First-principles data

Ti$_{2}$Sn (I4/mmm), neutral point defect O$_{i}$, 27-atom cell by HSE06 → density of states within about 0.4 eV of the Fermi level 0.616 states/eV per atom
Sc$_{2}$CoGa, (110) film, about 9 Å thick, with Ru for the outermost Ga by HSEsol → density of states within about 0.2 eV of the Fermi level 0.514 states/eV per atom, spin polarisation near the Fermi level -22.49 %